Pb2Cu2Cr2TeS5 (Pm) was studied in PET-OMat-S (machine-learned potential), where its E_form equals -0.40 eV per atom.
SnSiAs2 (I-42d) was studied in r²SCAN, where its E_form equals 0.10 eV per atom.